Simulation summary

Compound; Symmetry; Theory; Density [g/cm³]; Energy above competing phases [meV/atom]; Cohesive energy [eV/atom]
Ga4GeSb2Se; I-42m; r²SCAN; 5.31; 27; 3.12